DFT results

Within r2SCAN+rVV10, LiBeGaCl4 (P21/m) is found to have a mean Bader basin volume V_Bader of Li of 4.0 Å^3, a mean Bader basin volume V_Bader of Be of 1.8 Å^3, a mean Bader basin volume V_Bader of Ga of 23.7 Å^3 and a mean Bader basin volume V_Bader of Cl of 30.1 Å^3.